Calculated properties

| Formula | Space group | Functional | Magnetic moment [μB/atom] |
|---|---|---|---|
| hexagonal Ba6SnSbN2 | P-6m2, hexagonal | DFT (r2SCAN) | 0.1 |
| monoclinic Ta3Te4Se2 | C2/m, monoclinic | r²SCAN+D4 | 0.0 |